Calculated properties

When Tl substituting for Pb in SrPbNb2O6 in Fm-3m (1 in 4) is calculated with AM05 (remark: doubtful: it includes the strain energy of another functional's geometry), the ΔE_sub is -1.1 eV.

We ran revTPSS on orthorhombic hafnium niobium nitride HfNb3N4 in Imm2, No. 44 and found that its average DOS within approximately ±0.4 eV of the Fermi level is 0.307 states/eV per atom.

We ran LAK on WC-type NbN in P-6m2, No. 187 and found that its average DOS within approximately ±0.4 eV of the Fermi level is 0.088 states/eV per atom.

We ran DFT-PBE on a bismuth-for-vanadium substitution (Bi_V) in rutile VO2 in P42/mnm, No. 136 (biaxial ε_∥ = +2.4% on (001), 25% Bi) and found that its average DOS within approximately ±0.4 eV of the Fermi level is 0.426 states/eV per atom, its spin polarization near the Fermi level is 81.12 %, its total spin magnetic moment of the cell is 2.02 Bohr magnetons and its largest atomic spin magnetic moment is 0.893 Bohr magnetons.

When a scandium-for-tantalum substitution (Sc_Ta) in orthorhombic intermetallic TiTa2NbAl12 in Pmmm, No. 47 (1-in-4 replacement) is calculated with DFT-r2SCAN, the average DOS within approximately ±0.4 eV of the Fermi level is 0.277 states/eV per atom.

We ran AM05 on rhombohedral Hf2BO in R-3m, No. 166 and found that its average DOS within approximately ±0.4 eV of the Fermi level is 0.289 states/eV per atom.

We ran revPBE on a thin (100)-oriented layer of W3Ge2Si4 (approximately 12 Å in thickness, {112}-oriented in the parent tetragonal frame, vanadium in place of the outermost silicon) and found that its average DOS within approximately ±0.2 eV of the Fermi level is 0.475 states/eV per atom.

When orthorhombic ordered Sn0.2Si0.6Ge0.2C in C2221, No. 20 is calculated with GFN1-xTB (tight binding), the CBM effective mass is 0.47 m_e.

We ran MACE-MPA-0 (machine-learned potential) on L11 NiCu and found that its formation energy per atom is 0.0 eV atom⁻¹.

When a neutral sulfur interstitial (S_i) in daubréelite (FeCr2S4) (28-atom cell, chemical potentials of the pure elements) is calculated with DFT-PBEsol, the E_f is 1.3 eV.

We ran DFT (LDA) on an antimony-for-tellurium substitution (Sb_Te) (next to 3 Ta) in trigonal TaWSe2Te2 in P3m1, No. 156 (1-in-8 replacement) (remark: doubtful: the average over energy may be far from the value at the Fermi level itself, and can even change the other way) and found that its average DOS within approximately ±0.4 eV of the Fermi level is 0.398 states/eV per atom.

We ran DFT-PBE on monoclinic scandium aluminum nitride Sc5AlN6 (100) in C2/m, No. 12 (14.2 Å thick layer) and found that its valence band maximum below the vacuum level is 3.2 eV.

When a neutral copper antisite on the tellurium site (Cu_Te) in cubic copper telluride CuTe2 in Pa-3, No. 205 (24 atoms/cell) is calculated with optB88-vdW, the average DOS within approximately ±0.4 eV of the Fermi level is 0.544 states/eV per atom.

We ran DFT-PBE on the (100) surface of tetragonal YOCl in P4/nmm (7.8 Å film) and found that its electron affinity (EA) is 1.8 eV.

We ran DFT-PBEsol on tetragonal potassium magnesium arsenide KMgAs in P4/nmm, No. 129 (remark: doubtful) and found that its direction-averaged optical dielectric constant is 6.912 and its polarization-averaged long-wavelength refractive index is 2.629.

When the (100) surface of TaP2 in C2/m (15.4 Å film) is calculated with DFT (LDA) (remark: doubtful: it includes the strain energy of another functional's geometry), the surface energy σ is 2.9 J/m^2.